Calculated properties

A random distribution of Rh on the Ir sublattice of cubic Ir (iridium) (space group #225) (5.8 defects per 100 lattice sites) was studied in PBEsol, where its density equals 22.1 g/cm³ and its volume change from the perfect crystal with as many sites (uncertain by 0.5 points or more) equals -0.2 %.
Within r2SCAN+rVV10, polar orthorhombic HfO2 (space group Pca2_1) with 6.25% of the cations replaced by Y and 3.12% of the anions replaced by H (zero stress, one Hf30Y2O62H2 special quasirandom structure (SQS)) is found to have a density of 10.145 g/cm³ and an effective polar phonon frequency of 316 cm-1.
Within PBEsol, a random distribution of Re on the Ru sublattice of hexagonal Ru (ruthenium) (space group #194) (25.0 defects per 100 lattice sites) is found to have a density of 15.0 g/cm³ and a volume change from the perfect crystal with as many sites (uncertain by 0.5 points or more) of 2.4 %.
A random distribution of Nb on the Ni sublattice of orthorhombic NiSi (nickel monosilicide) (space group #62) (3.1 defects per 100 lattice sites, i.e. 6% of the Ni sublattice) was studied in PBEsol, where its density equals 6.07 g/cm³ and its volume change from the perfect crystal with as many sites (uncertain by 0.5 points or more) equals 2.9 %.
Within r2SCAN+rVV10, tetragonal (P42/nmc) ZrO2 with Mg on 6.25% of the cation sites and Mo on 6.25% of the cation sites (stress-free, one quasi-random Zr28Mg2Mo2O64 cell) (remark: the tetragonal cell is distorted, and is tetragonal only on average) is found to have a density of 5.891 g/cm³.
A random distribution of Re on the Cu sublattice of tetragonal CuAl2 (copper dialuminide) (space group #140) (2.9 defects per 100 lattice sites, i.e. 9% of the Cu sublattice) was studied in PBEsol, where its density equals 4.84 g/cm³ and its volume change from the perfect crystal with as many sites (uncertain by 0.5 points or more) equals 1.1 %.
Within rev-vdW-DF2, solid La(C9H15O2)3(bipy) (C9H15O2 has SMILES CC(C)C(=O)C=C([O-])C(C)C) (hypothetical P-1 molecular crystal with 4 formula units in the primitive cell, packing taken from the Er analog) is found to have a density of 1.313 g/cm³.
(Al, V)-codoped t-HfO2 (P42/nmc) with dopants on 9.38% and 9.38% of cation sites, respectively (zero stress, one Hf26Al3V3O64 special quasirandom structure (SQS)) was studied in r2SCAN+rVV10 (remark: the tetragonal cell is distorted, and is tetragonal only on average), where its density equals 9.310 g/cm³ and its effective polar phonon frequency equals 266 cm-1.
structurally amorphous Ru54Si36N10 (formed by rapid cooling of the melt) was studied in PBEsol (remark: a learned potential made the glass), where its density equals 8.51 g/cm³.
(Si, Sn)-codoped t-HfO2 (P42/nmc) with dopants on 6.25% and 6.25% of cation sites, respectively (zero stress, one Hf28Si2Sn2O64 special quasirandom structure (SQS)) was studied in r2SCAN+rVV10 (remark: the tetragonal cell is distorted, and is tetragonal only on average), where its density equals 9.905 g/cm³ and its effective polar phonon frequency equals 240 cm-1.
Y/P co-substituted Hf0.5Zr0.5O2 (monoclinic, P21/c) with cation fractions of 3.12% and 3.12%, respectively (zero stress, one Hf15Zr15YPO64 special quasirandom structure (SQS)) was studied in r2SCAN+rVV10, where its density equals 7.705 g/cm³ and its effective polar phonon frequency equals 343 cm-1.
Within r2SCAN+rVV10, polar orthorhombic Hf0.5Zr0.5O2 (space group Pca2_1) with 12.5% of the cations replaced by Y and 6.25% of the anions replaced by F (zero stress, one Hf14Zr14Y4O60F4 special quasirandom structure (SQS)) is found to have a density of 7.808 g/cm³ and an effective polar phonon frequency of 302 cm-1.
Hf0.5Zr0.5O2 in the tetragonal P42/nmc structure with La replacing 3.12% of the cations and H replacing 1.56% of the anions (zero stress, one Zr16Hf15LaO63H special quasirandom structure (SQS)) was studied in r2SCAN+rVV10, where its density equals 8.146 g/cm³ and its effective polar phonon frequency equals 183 cm-1.
Within rev-vdW-DF2, solid Sm(hfac)3(C3H4N2)2 (C3H4N2 has SMILES c1cn[nH]c1) (P21/c molecular crystal with 4 formula units in the primitive unit cell) is found to have a density of 2.032 g/cm³ and a lattice constant along the unique axis of 22.132 Å.
Within PBEsol, a random distribution of Ag on the Co sublattice of cubic CoSi2 (cobalt disilicide) (space group #225) (2.9 defects per 100 lattice sites, i.e. 9% of the Co sublattice) is found to have a density of 5.15 g/cm³ and a volume change from the perfect crystal with as many sites (uncertain by 0.5 points or more) of 2.6 %.
A random distribution of Sb on the Al sublattice of cubic NiAl (nickel monoaluminide) (space group #221) (2.8 defects per 100 lattice sites, i.e. 6% of the Al sublattice) was studied in PBEsol, where its density equals 6.33 g/cm³ and its volume change from the perfect crystal with as many sites (uncertain by 0.5 points or more) equals 2.3 %.
solid Sn(C7H5O2)2(Me)2 (C7H5O2 has SMILES O=c1cccccc1[O-]) (molecular crystal, space group P21/c, 4 formula units per primitive cell) was studied in rev-vdW-DF2, where its density equals 1.700 g/cm³, its lattice constant along the unique axis equals 14.096 Å and its lowest optical phonon wavenumber at Γ equals 6 cm-1.
Within PBEsol, a random distribution of Ru on the Al sublattice of cubic RuAl (ruthenium aluminide) (space group #221) (6% of Al sites or 2.8 defects per 100 total sites, initial magnetic moments parallel) is found to have a density of 8.30 g/cm³ and a volume change from the perfect crystal with as many sites (uncertain by 0.5 points or more) of 0.4 %.
structurally amorphous Ru65Ti35 (formed by rapid cooling of the melt) was studied in PBEsol (remark: one sample is partly crystalline; a learned potential made the glass), where its density equals 9.54 g/cm³.
Within r2SCAN+rVV10, tetragonal (P42/nmc) HfO2 with La on 12.5% of the cation sites and Mo on 6.25% of the cation sites (stress-free, one quasi-random Hf26La4Mo2O64 cell) (remark: the tetragonal cell is distorted, and is tetragonal only on average) is found to have a density of 9.518 g/cm³ and an effective polar phonon frequency of 233 cm-1.
solid Hf(hmds)2(NMe2)Cl (molecular crystal, space group P21/c, 8 formula units per primitive cell, hypothetical packing copied from the Zr analogue) was studied in rev-vdW-DF2, where its density equals 1.513 g/cm³ and its lattice constant along the unique axis equals 28.991 Å.